First-principles data

According to DFT-LDA, Cd<sub>3</sub>MgS<sub>2</sub>Se<sub>2</sub> [R3m] has an E<sub>f</sub> of -0.78 eV atom⁻¹.
According to DFT-LDA, Sc<sub>4</sub>ZrCu [P4/mmm] has an E<sub>f</sub> of -0.07 eV atom⁻¹.